First-principles data

| compound | space group | functional | result |
|---|---|---|---|
| Ti7C3N4 | R-3m | r²SCAN+rVV10 | mean density of states in a window of roughly ±0.4 eV centred on EF 0.316 states/eV per atom |
| Y3Ni2Ag3 | P-62m | r2SCAN | unit-cell edge length a 7.198 angstrom; lattice parameter c 3.617 angstrom; ρ 7.240 g/cm³; average distance from each atom to its closest neighbor 2.828 angstrom; mean nearest-neighbour (NN) distance of nickel for a coordination number of 9 2.828 angstrom |